Mo(110) slab with a p(2×1) array of O adatoms in threefold-coordinated hollows (½ monolayer), N atom (bonded to H, C and N; donating an H bond to O) of intact adsorbed 1,2,4-triazole, adsorption density 0.89 nm⁻² by RPBE ΔSCF on r²SCAN+rVV10 geometries (remark: its lab check passed, but had no case like this) → N 1s BE (vs. EF, one-point calibration to experiment) 401.06 eV
pseudomorphic Al0.25Ga0.75As/GaAs(001), Al atom (bonded to 4 As at 2.45 Å; 0.7 Å into the Al0.25Ga0.75As from the interface) in a stack by HSE06 ΔSCF (remark: atoms' shifts narrowly missed their lab check; one small model of the interface; the alloy is an ordered stand-in; the frozen core made Al's shifts 12% off in test molecules) → Al 2p core-electron binding energy shift (ΔCEBE), with the Al0.25Ga0.75As interior average set to zero 0.00 eV